Simulation summary

zincblende BAs, P_As, each chemical potential set to the energy per atom of the pure element
functional: rev-vdW-DF2 with HSE06 band edges
remark: not checked against measurements
defect formation energy with E_F halfway between the VBM and CBM: -0.73 eV
equilibrium charge state for a mid-gap Fermi level: 0.00 e

3C-SiC, Br_C, each chemical potential set to the energy per atom of the pure element
functional: rev-vdW-DF2 with HSE06 band edges
remark: not converged with the cell's size; an unsure finite-size correction; not checked against measurements
defect formation energy with E_F halfway between the VBM and CBM: 4.95 eV
equilibrium charge state for a mid-gap Fermi level: 3 e

α-GeTe (space group R3m), Sr on Ge's site, with the pure elements as reservoirs
functional: r²SCAN+rVV10 with HSE06 band edges
remark: not checked against measurements
defect formation energy with E_F halfway between the VBM and CBM: -3.05 eV
equilibrium charge state for a mid-gap Fermi level: 0.00 e

Cu2O (space group Pn-3m), Sb on Cu's site, with the pure elements as reservoirs
functional: r²SCAN with HSE06 band edges
remark: not converged with the cell's size; not checked against measurements
defect formation energy with E_F halfway between the VBM and CBM: 1.21 eV
equilibrium charge state for a mid-gap Fermi level: 1 e

rhombohedral Pb2ZrTiO6 (space group R3m, no. 160), vanadium-on-zirconium substitution, each chemical potential set to the energy per atom of the pure element
functional: HSE06 hybrid DFT
remark: a hybrid suits this metal reservoir poorly; not checked against measurements
defect formation energy with E_F halfway between the VBM and CBM: 2.69 eV
equilibrium charge state for a mid-gap Fermi level: 0.00 e
defect formation energy at the valence band maximum (q = +1): 0.90 eV
defect formation energy at the valence band maximum (q = 0): 2.69 eV
defect formation energy at the valence band maximum (q = -1): 4.98 eV
defect formation energy at the valence band maximum (q = -2): 7.97 eV

baddeleyite (ZrO2), Ce_Zr, each chemical potential set to the energy per atom of the pure element
functional: r²SCAN with HSE06 band edges
remark: not checked against measurements
defect formation energy with E_F halfway between the VBM and CBM: 0.89 eV
equilibrium charge state for a mid-gap Fermi level: 0.00 e

cubic ZnSe, Ta_i, each chemical potential set to the energy per atom of the pure element
functional: HSE06 hybrid DFT
remark: a lower state may be missing; a hybrid suits this metal reservoir poorly; not checked against measurements
defect formation energy with E_F halfway between the VBM and CBM: 3.50 eV
equilibrium charge state for a mid-gap Fermi level: 2 e
defect formation energy at the valence band maximum (q = +3): 0.68 eV
defect formation energy at the valence band maximum (q = +2): 1.08 eV
defect formation energy at the valence band maximum (q = +1): 3.12 eV

zinc-blende GaSb (space group F-43m), B on Ga's site, with the pure elements as reservoirs
functional: rev-vdW-DF2 with HSE06 band edges
remark: an unsure finite-size correction; not checked against measurements
defect formation energy with E_F halfway between the VBM and CBM: 1.52 eV
equilibrium charge state for a mid-gap Fermi level: 0.00 e